Calculated properties

At the r²SCAN+rVV10 level, palladium rhodium selenide (PdRhSe4) (space group P2/m) shows a CIE L* of 81, a CIE a* of -1, a CIELAB yellow-blue coordinate b* of 3 and a chroma (C*ab) of 3.